{"compound": "monoclinic hafnium oxide", "space_group": "P2_1/c", "system": "Y(Hf)–N(O) pair, global-minimum configuration found for each charge state", "method": "r²SCAN", "remark": "not checked against measurements", "charge-state +3 relaxation volume, Fermi level pinned to the valence band edge [Å3]": 14.2, "relaxation volume (charge state +3, electron reservoir at the CBM) [Å3]": 16.8}